compound; system; theory; remark; log10 uptake rate on Ru(0001) minus log10 uptake rate on SiOCH at 150 °C; log10 uptake rate on Ru(0001) minus log10 uptake rate on SiOCH at 250 °C; log10 uptake rate on Ru(0001) minus log10 uptake rate on SiOCH at 350 °C
bare Ru(0001) versus methylated amorphous SiO2 (a model of SiOCH), with 2.8 Si-CH3 and 1.4 OH per nm²; "initial uptake of RuO4 after the inhibitor butanal (100 Pa; a full layer wherever it stays), precursor at 10 Pa"; transition-state theory on r2SCAN+rVV10 (no better than guessing on published processes); "this method missed its lab check on sticking probabilities; first steps on ideal surfaces, not a film's selectivity; one patch of a glass that a learned potential made; the slab may have a lower form; this approach missed its lab check on selectivity; uptake on SiOCH may be too low"; 13.2; 11.4; 10.1